First-principles data

1. adsorbate-free Mo(110), reacted HfCp2Cl2 (split into C10H9ClHf (on Mo), H (on Mo) and Cl (on Mo)), adsorbate coverage of 0.89 per nm²: r2SCAN on r2SCAN+rVV10 geometries (remark: other products may be lower) work function of the adsorbate-covered surface 3.17 eV
2. O-precovered Ru(0001) (0.25 ML, hcp sites, 2×2), intact adsorbed GaEt3, adsorbate coverage of 0.99 per nm²: r2SCAN on r2SCAN+rVV10 geometries (remark: at best metastable, as a reacted form is lower) work function of the adsorbate-covered surface 4.52 eV